Simulation summary

formula & symmetry & theory & result \\
\hline
VOF (vanadium(III) oxyfluoride) & P2_1/c & r2SCAN+U & average Bader volume of V 8.0 Å^3; average Bader volume of O 11.0 Å^3; average Bader volume of F 11.5 Å^3 \\
Np2Rh2In & P4/mbm & DFT-r2SCAN & average Bader volume of Np 20.8 Å^3; average Bader volume of Rh 21.2 Å^3; average Bader volume of In 23.2 Å^3 \\
CaLaSe2 & I4_1/amd & r2SCAN+rVV10 & average Bader volume of Ca 14.1 Å^3; average Bader volume of La 23.2 Å^3; average Bader volume of Se 35.4 Å^3 \\
Sr2GaGe6 & C2/m & DFT-r2SCAN & average Bader volume of Sr 19.1 Å^3; average Bader volume of Ga 18.9 Å^3; average Bader volume of Ge 25.0 Å^3 \\
La3Ni3Bi4 & I-43d & DFT-r2SCAN & average Bader volume of La 22.6 Å^3; average Bader volume of Ni 17.1 Å^3; average Bader volume of Bi 31.9 Å^3 \\
CsRb3Cr2O8 & P-3m1 & DFT-r2SCAN & average Bader volume of Cs 35.7 Å^3; average Bader volume of Rb 27.1 Å^3; average Bader volume of Cr 7.3 Å^3; average Bader volume of O 18.8 Å^3 \\
KTlPaI6 & P-31c & r2SCAN+rVV10 & average Bader volume of K 22.7 Å^3; average Bader volume of Tl 34.1 Å^3; average Bader volume of Pa 22.5 Å^3; average Bader volume of I 55.5 Å^3 \\
Sr2ZnAs2 & Cmc2_1 & r2SCAN+rVV10 & average Bader volume of Sr 20.2 Å^3; average Bader volume of Zn 17.3 Å^3; average Bader volume of As 38.2 Å^3 \\
LaBiGeO5 & Pbca & DFT-r2SCAN & average Bader volume of La 18.3 Å^3; average Bader volume of Bi 21.3 Å^3; average Bader volume of Ge 8.1 Å^3; average Bader volume of O 15.3 Å^3 \\
Ti3RuRh2 & P4/mmm & DFT-r2SCAN & average Bader volume of Ti 9.4 Å^3; average Bader volume of Ru 19.9 Å^3; average Bader volume of Rh 19.8 Å^3 \\
CsNaPb2I6 & R3 & r2SCAN+rVV10 & average Bader volume of Cs 41.9 Å^3; average Bader volume of Na 11.1 Å^3; average Bader volume of Pb 27.0 Å^3; average Bader volume of I 55.7 Å^3 \\
La4P3S & Cmmm & r2SCAN+rVV10 & average Bader volume of La 22.4 Å^3; average Bader volume of P 32.3 Å^3; average Bader volume of S 29.8 Å^3 \\
Sr2AgSi3 & Fddd & DFT-r2SCAN & average Bader volume of Sr 19.6 Å^3; average Bader volume of Ag 26.4 Å^3; average Bader volume of Si 26.0 Å^3 \\
Ba2SrTaO6 & P2_1/c & DFT-r2SCAN & average Bader volume of Ba 24.0 Å^3; average Bader volume of Sr 15.8 Å^3; average Bader volume of Ta 8.9 Å^3; average Bader volume of O 15.2 Å^3 \\
PrCr2Al20 & Fd-3m & DFT-r2SCAN & average Bader volume of Pr 20.2 Å^3; average Bader volume of Cr 18.6 Å^3; average Bader volume of Al 15.9 Å^3 \\
BiGa2BO6 & C2/c & DFT-r2SCAN & average Bader volume of Bi 16.9 Å^3; average Bader volume of Ga 9.2 Å^3; average Bader volume of B 1.1 Å^3; average Bader volume of O 14.0 Å^3 \\
TaFeSi & Pnma & DFT-r2SCAN & average Bader volume of Ta 14.1 Å^3; average Bader volume of Fe 11.9 Å^3; average Bader volume of Si 15.0 Å^3 \\
Cu2AlS3 & Cc & DFT-r2SCAN & average Bader volume of Cu 13.2 Å^3; average Bader volume of Al 5.3 Å^3; average Bader volume of S 25.6 Å^3 \\
ZrTaIr2 & Pmma & DFT-r2SCAN & average Bader volume of Zr 13.3 Å^3; average Bader volume of Ta 12.4 Å^3; average Bader volume of Ir 21.1 Å^3 \\
La8Ir4Au & R-3m & DFT-r2SCAN & average Bader volume of La 32.0 Å^3; average Bader volume of Ir 35.3 Å^3; average Bader volume of Au 38.4 Å^3 \\
Sr8AuAs5 & I-4 & r2SCAN+rVV10 & average Bader volume of Sr 20.5 Å^3; average Bader volume of Au 40.9 Å^3; average Bader volume of As 43.0 Å^3 \\
Ca3ZnIn2 & Cmmm & DFT-r2SCAN & average Bader volume of Ca 15.6 Å^3; average Bader volume of Zn 34.8 Å^3; average Bader volume of In 40.4 Å^3 \\
MnPt14Ga & Amm2 & DFT-r2SCAN & average Bader volume of Mn 9.6 Å^3; average Bader volume of Pt 16.0 Å^3; average Bader volume of Ga 10.6 Å^3 \\
La2MgO4 & I4/mmm & DFT-r2SCAN & average Bader volume of La 18.2 Å^3; average Bader volume of Mg 4.2 Å^3; average Bader volume of O 13.6 Å^3 \\
Zr2Mn3 & Fdd2 & DFT-r2SCAN & average Bader volume of Zr 16.9 Å^3; average Bader volume of Mn 18.7 Å^3 \\
La2Pt4CuAs3 & P-4m2 & DFT-r2SCAN & average Bader volume of La 21.0 Å^3; average Bader volume of Pt 21.5 Å^3; average Bader volume of Cu 13.1 Å^3; average Bader volume of As 17.3 Å^3 \\
K2NaNpO4 & P2/m & r2SCAN+U & average Bader volume of K 18.9 Å^3; average Bader volume of Na 8.4 Å^3; average Bader volume of Np 15.8 Å^3; average Bader volume of O 16.5 Å^3 \\
Y5Al3C4 & P4/mbm & DFT-r2SCAN & average Bader volume of Y 15.2 Å^3; average Bader volume of Al 16.8 Å^3; average Bader volume of C 20.7 Å^3 \\
RbNaOsF6 & P312 & DFT-r2SCAN & average Bader volume of Rb 27.3 Å^3; average Bader volume of Na 8.3 Å^3; average Bader volume of Os 12.3 Å^3; average Bader volume of F 16.9 Å^3 \\
Y2P4O13 & C222_1 & DFT-r2SCAN & average Bader volume of Y 12.4 Å^3; average Bader volume of P 2.8 Å^3; average Bader volume of O 17.0 Å^3 \\
AgCoSe2 & R3m & DFT-r2SCAN & average Bader volume of Ag 22.0 Å^3; average Bader volume of Co 10.2 Å^3; average Bader volume of Se 21.8 Å^3 \\
Pt3In8Ga & Pm-3m & DFT-r2SCAN & average Bader volume of Pt 25.8 Å^3; average Bader volume of In 21.1 Å^3; average Bader volume of Ga 21.6 Å^3 \\